Computed values

scandium trialuminide (Pm-3m), free-standing 0.71 nm thick (111) film, 3 atomic layers, with 3.5 O atoms/nm² adsorbed in an ordered layer on the top face, 300 K, current along [10-1] by RPBE on rescaled r2SCAN geometries (remark: not checked against measurements; for the clean film: very sensitive to the Fermi level) => ballistic conductance normalized to the clean-film value in the same crystallographic direction 1.19
cobalt (P63/mmc), free-standing 0.79 nm thick (0001) film, 4 atomic layers, with 9.6 O atoms/nm² adsorbed in an ordered layer on the top face, 300 K, current along [1-100] by PBEsol (remark: not checked against measurements; for the clean film: a lower magnetic state may have been missed) => ballistic conductance normalized to the clean-film value in the same crystallographic direction 0.866